Simulation summary

Compound, Space group, Method, Result
cubic In2LaCa, Fm-3m, r²SCAN, unscreened free-electron (Drude) plasma energy 4.69 eV; lowest-energy plasmon 10.21 eV; −Re(ε)/Im(ε) at a wavelength of 633 nm 0.12; solar absorptance of an opaque sample 39 %; daylight transmission at 10 nm thickness 19 %; mean imaginary dielectric constant ε₂ due to interband transitions at wavelengths of 800 to 2500 nm 20
monoclinic Ga2AuZr2, C2/m, r²SCAN, unscreened free-electron (Drude) plasma energy 3.20 eV; smallest principal value of unscreened ħω_p 2.86 eV; lowest-energy plasmon 14.88 eV; solar absorptance of an opaque sample 46 %; daylight transmission at 10 nm thickness 29 %; hyperbolic bandwidth 0.00 eV
hexagonal Sn2Rh3Ac, P6/mmm, r²SCAN, unscreened free-electron (Drude) plasma energy 4.24 eV; smallest principal value of unscreened ħω_p 2.47 eV; lowest-energy plasmon 12.51 eV; −Re(ε)/Im(ε) at a wavelength of 633 nm 0.32; solar absorptance of an opaque sample 43 %; daylight transmission at 10 nm thickness 36 %
Ti2VB6, P6/mmm, r²SCAN, unscreened free-electron (Drude) plasma energy 5.36 eV; smallest principal value of unscreened ħω_p 5.31 eV; lowest-energy plasmon 23.70 eV; −Re(ε)/Im(ε) at a wavelength of 633 nm 0.02; solar absorptance of an opaque sample 42 %; daylight transmission at 10 nm thickness 21 %
hexagonal AlY4N3, P6_3/mmc, r²SCAN, unscreened free-electron (Drude) plasma energy 3.44 eV; smallest principal value of unscreened ħω_p 0.98 eV; lowest-energy plasmon 12.98 eV; solar absorptance of an opaque sample 56 %; daylight transmission at 10 nm thickness 56 %; hyperbolic bandwidth 0.42 eV
hexagonal CuZr6Se2, P-62m, r²SCAN, unscreened free-electron (Drude) plasma energy 2.28 eV; smallest principal value of unscreened ħω_p 1.52 eV; lowest-energy plasmon 18.38 eV; solar absorptance of an opaque sample 42 %; daylight transmission at 10 nm thickness 21 %; hyperbolic bandwidth 0.00 eV
tetragonal Pt4Ni3Si, I4/mmm, r²SCAN, unscreened free-electron (Drude) plasma energy 5.06 eV; lowest-energy plasmon 16.19 eV; −Re(ε)/Im(ε) at a wavelength of 633 nm 0.28; solar absorptance of an opaque sample 34 %; daylight transmission at 10 nm thickness 20 %; hyperbolic bandwidth 0.00 eV
Y6Mg23Au, Fm-3m, r²SCAN, unscreened free-electron (Drude) plasma energy 2.35 eV; lowest-energy plasmon 11.38 eV; −Re(ε)/Im(ε) at a wavelength of 633 nm 0.63; solar absorptance of an opaque sample 29 %; daylight transmission at 10 nm thickness 23 %; mean imaginary dielectric constant ε₂ due to interband transitions at wavelengths of 800 to 2500 nm 55